Computed values

Compound & Symmetry & System & Theory & Remark & Result \\
\hline
a single W adatom at a close-packed step of Ag(100) & - & - & transition-state theory on r²SCAN+rVV10 & this method missed its lab check on barriers; the adatom is metastable, as it's lower once it enters or rearranges the surface & single-path hop rate of a step-attached adatom along the step foot at 25 °C 270000 s⁻¹; single-path hop rate of a step-attached adatom along the step foot at 100 °C 6.6e+06 s⁻¹; single-path hop rate of a step-attached adatom along the step foot at 250 °C 2.5e+08 s⁻¹; single-path hop rate of a step-attached adatom along the step foot at 400 °C 1.9e+09 s⁻¹ \\
Zn at the Σ7 [-111] symmetric tilt boundary with a (321) boundary plane in bcc Mo & - & replacing the least crowded molybdenum atom, one solute atom for every 0.93 nm² & r2SCAN & this method missed its lab check & E_seg vs. substitutional solute in bulk Mo (E_seg < 0: segregation favored) -0.14 eV \\
bare W(110) & - & one impact of a neutral 25 eV Ar atom, incident along the normal, aimed at a point 0.1 Å from the highest W atom, on a line that passes 0.10 Å from W at the top and 1.48 Å from W 2.1 Å below the top, slab at 0 K & r²SCAN molecular dynamics & one trajectory, not a mean & total kinetic energy of the atoms remaining at the end of the 320 fs trajectory 4.87 eV; final potential energy gain after 320 fs 5.38 eV; time-integrated power lost through damping to the surrounding solid at the end of the 320 fs trajectory 2.29 eV \\
Si(100)-(2×1), with one H on each dimer atom & - & (cyclopentadienyl)trimethoxohafnium adsorbed, 1.18 nm² cell & transition-state theory on HSE06-D3(BJ)//r²SCAN+rVV10 & not checked against measurements & log10 of the rate coefficient for molecular desorption in s⁻¹ at 150 °C 12.3 \\
isolated slab with 8 metal-atom layers built from bulk ferroelectric Pca21 HfO2 in the (101) orientation & - & bulk P along [001], HCl surface density of 1 per 36 Å² on each of the two faces & r²SCAN+rVV10 & not checked against measurements; it may have no barrier to the lower form; only metastable & average Bader charge on the cations of cation plane 7, counting from the surface with positive polarization charge 2.65 e; average Bader charge on the cations of cation plane 8, counting from the surface with positive polarization charge 2.61 e \\
β-Si3N4(0001) with a NH2 coverage of 6.0 nm⁻² and a NH coverage of 6.0 nm⁻² & - & etch step (*N)SiF3 + NH3(g) → *NH + SiF3(NH2)(g) (NH3 breaking the last Si-N back bond; once the site has reacted with 2 HF), surface unit cell of 1.50 nm² & HSE06-D3(BJ)//r²SCAN+rVV10 & r2SCAN+rVV10 missed its lab check on barriers; a higher saddle may lie on the way; the saddle covers only a later part of the step & barrier height measured from the adsorbed state 1.04 eV; energy of the transition state relative to the isolated reactants 0.42 eV \\
lead sulfide & #225 & (111) CTB centred on a cation layer & PBEsol on r²SCAN geometries & not checked against measurements & planar fault energy 184 mJ/m² \\
zinc-blende boron phosphide & #216 & interstitial Si atom, charge state +2 & r2SCAN & - & diagonal element of the isotropic on-site force-constant matrix of Si 16.0 eV/Å² \\
Ta_4 cluster on uncovered β-Mo2N(001) & - & before reaction with the surface & RPBE & the same calculation in r2SCAN+rVV10 missed its lab check; rests on an intact structure that is metastable against reacting with the surface & energy of the heaped or upright form less the flat-lying form 1.81 eV \\
Ru-site Nb in amorphous Ru50Ta50 & - & unweighted average over sites & PBEsol on r²SCAN geometries & the same calculation in r2SCAN missed its lab check; a learned potential made the glass; only 2 sites gave a value; sites were chosen for an easy hop of the host's atom & relative activation energy for vacancy hopping vs Ru (barrier difference less binding) -0.51 eV \\
methylated amorphous SiO2 (a model of SiOCH), with 2.8 Si-CH3 and 1.4 OH per nm² & - & reaction O-H* + Ru(PhEt)(Et-chd) → O-Ru(PhEt)(Et-chd·H)* (Ru(PhEt)(Et-chd) = (1-ethyl-1,4-cyclohexadiene)(ethylbenzene)ruthenium) at a full inhibitor layer of (dimethylamino)trimethylsilane (bound by SiMe3(NMe2) + H* → SiC3H9* + C2H7N; 0.7 per nm²), 1.45 nm² cell, gas at 10 Pa & transition-state theory on r²SCAN+rVV10 & not checked against measurements; a spectator ligand has slipped on or left its metal; crowded by its periodic images; one patch of a glass that a learned potential made; the product can fall back, so it assumes a further step that takes 1 s; the slab may have a lower form; with estimated vibrations & lg(r_net / s⁻¹) per site, competing pathways excluded, T = 150 °C -19.6; lg(r_net / s⁻¹) per site, competing pathways excluded, T = 250 °C -16.6; lg(r_net / s⁻¹) per site, competing pathways excluded, T = 350 °C -16.2 \\
amorphous InGaZnO4 of low density (5.53 g/cm³) & - & O atom (bonded to 1 In, 1 Ga and 1 Zn; 3.77 Å from the defect) at an O vacancy (charge +2; the missing O was bonded to 3 In and 1 Ga; nearest metals Ga at 2.1 Å, In at 2.4 Å, In at 2.4 Å, In at 2.6 Å and In at 3.1 Å) & r2SCAN & not checked against measurements; a learned potential made the glass; without the cell's charged background, about 0.2 eV higher per unit of positive charge; with the core hole its sign may differ & O 1s XPS binding energy shift (initial-state approximation) referenced to the mean of all O sites in the defect-free film 0.04 eV; initial-state oxygen 1s core-electron binding energy minus that of the same atom without the defect 0.17 eV \\
O(2×2)/Ru(0001) surface with hcp-site O at 1/4 ML coverage & - & surface Ru atom (bonded to H and 9 Ru; 1.2 Å below the adsorbate-free surface's top heavy atom) beside the adsorbed product of the step H2O → OH* + H* (H2O dissociates at a bond to H), coverage 0.99 × 10¹⁴ cm⁻² & RPBE ΔSCF on r²SCAN+rVV10 geometries & the product may have lower forms & binding energy of the Ru 3d5/2 photoemission line (zero at the Fermi level, calibrated using one measured line) 279.55 eV; binding energy offset of the ruthenium 3d5/2 photoemission peak from the substrate's own peak -0.45 eV \\
indium arsenide & - & Ge on the As site, charge state -1 & PBEsol & - & separation between the germanium atom and each of its 4 nearest indium atoms 2.59 angstrom \\
GeAsSe & #52 & Sb on the Se site & r²SCAN+rVV10 & - & shortest Sb–Ge bond length, q = +1 2.68 angstrom; displacement of Sb from the lattice site in charge state +1 0.74 angstrom; shortest Sb–Ge bond length, q = 0 2.61 angstrom; displacement of Sb from the lattice site in charge state 0 0.39 angstrom; shortest Sb–Ge bond length, q = -1 2.56 angstrom; displacement of Sb from the lattice site in charge state -1 0.35 angstrom \\
Gd-substituted Pbca Hf0.5Zr0.5O2 (antipolar orthorhombic), Gd/(all cations) = 12.5%, compensating O vacancy site fraction = 3.12% & - & σ = 0, single SQS configuration, Hf14Zr14Gd4O62 & HSE06 on r²SCAN+rVV10 geometries & not checked against measurements & energy difference from the polar Pca2_1 phase, E − E(Pca2_1) 1.6 meV per formula unit \\
bcc-Mo(110)/4-monolayer bcc-W(110)/bcc-Mo(110) stack & - & stacking listed from the bottom, up to 0.4% strain, close-packed rows aligned & r²SCAN + Landauer transport & this method missed its lab check on sharp joins of pure metals; an idealized interface & resistance-area product 0.382 fΩ m²; mean reflection coefficient for electrons 30.9 %; area-normalised Landauer conductance, G/A 0.8075 ×10¹⁵ S/m² \\
gas-phase silylation Ir(acac)(CO)2 + SiH4 → Ir(SiH3)(CO)2 + Hacac & - & Hacac: acetylacetone (enol), acac: acetylacetonate & PBE0-D3(BJ)//ωB97X-D3(BJ) & not checked against measurements & ΔHTS (298 K, singlet, step 1 of 2, vs. separated reactants) 52.4 kJ mol⁻¹ \\
the gas-phase dissociation Hf(EtCp)(NMe2)2⁻ → Hf(NMe2)2 + EtCp⁻ & - & - & ωB97M-V//ωB97X-D3(BJ) & not checked against measurements; more diffuse functions might bind the anion more & D(0 K) 2.54 eV \\
zinc-blende CdS & F-43m & B on Cd's site, with the pure elements as reservoirs & rev-vdW-DF2 with HSE06 band edges & not checked against measurements & defect formation energy E^f for a mid-gap Fermi level 1.33 eV; favoured charge state with the Fermi energy at the middle of the band gap 1 e \\
amorphous Al2O3 surface with an OH density of 7.2 nm⁻² & - & reaction O-H* + MoCl5 → O-MoCl4* + HCl at a full inhibitor layer of butylsilane (bound by SiH3(nBu) + H* → SiC4H11* + H2; 2.7 per nm²), 1.11 nm² supercell, gas pressure 10 Pa & transition-state theory on r²SCAN+rVV10 & not checked against measurements; an unconfirmed saddle; one patch of a glass that a learned potential made; the separated products may be too high; the slab has a lower form; with estimated vibrations & lg(r_net / s⁻¹) per site, competing pathways excluded, T = 250 °C -5.1; lg(r_net / s⁻¹) per site, competing pathways excluded, T = 400 °C -4.5; lg(r_net / s⁻¹) per site, competing pathways excluded, T = 550 °C -4.1 \\
H2O2 adsorbed on 4H-SiC(0001), with one OH on each top Si atom & - & coverage 1.02 per nm², intact & r²SCAN+rVV10 & an idealized termination & shortest H···O hydrogen-bond distance (surface O-H donor) 1.61 angstrom; maximum adsorption-induced O–H bond length change 0.014 angstrom; largest Δd(O-O) on adsorption 0.000 angstrom \\
t-phase HfO2 (P42/nmc) with 18.8% In (cation-site basis) and 4.69% compensating O vacancies (O-site basis) & - & σ = 0, single SQS configuration, Hf26In6O61 & HSE06 & not checked against measurements; the tetragonal cell is distorted, and is tetragonal only on average & average ion-clamped dielectric constant ε∞ 4.36 \\
amorphous In-Ga oxide (In:Ga = 1:5) & - & Ga atom (bonded to 5 O; 2.64 Å from the defect) at interstitial H (charge +1; as a hydroxyl; nearest metals Ga at 2.3 Å, Ga at 2.6 Å, Ga at 2.6 Å, Ga at 2.7 Å and Ga at 2.9 Å) & r2SCAN & such values missed their lab check; a learned potential made the glass & NQCC C_Q for Ga-71 -16.1 MHz; ηQ 0.67 \\